{"compound": "AgPO2F2", "space_group": "#15", "method": "DFT-r2SCAN", "me* (2° from [001]) [m_0]": 0.75, "me* along b [m_0]": 0.98, "conduction-band effective mass 2° off the bc-plane normal [m_0]": 1.4}
{"compound": "C12H12CoN8", "space_group": "#14", "method": "r2SCAN+rVV10", "electron effective mass along the c axis [m_0]": 11, "me* along b [m_0]": 16}
{"compound": "Rb4MgF6", "space_group": "#167", "method": "DFT-r2SCAN", "in-plane (ab) electron effective mass [m_0]": 0.56, "electron effective mass along the c axis [m_0]": 0.57}
{"compound": "K2Li2PaSe4", "space_group": "#12", "method": "r2SCAN+rVV10", "me* along b [m_0]": 2.6, "me* (6° from [001]) [m_0]": 25}
{"compound": "(H3O)Cr(H5O2)F5·2H2O", "space_group": "#7", "method": "r2SCAN+U+rVV10", "me* along b [m_0]": 0.54}
{"compound": "C19H17N", "space_group": "#4", "method": "r2SCAN+rVV10", "electron effective mass along [100] [m_0]": 2.0, "me* along b [m_0]": 9.3}
{"compound": "anhydrous magnesium sulfate (MgSO4)", "space_group": "#141", "method": "DFT-r2SCAN", "in-plane (ab) electron effective mass [m_0]": 0.52, "electron effective mass along the c axis [m_0]": 0.43}
{"compound": "TlCdFe2Cl8", "space_group": "P1", "method": "r2SCAN+U+rVV10", "conduction-band effective mass 7° off the ac-plane normal [m_0]": 7.4, "electron mass 4° off the a-axis [m_0]": 15}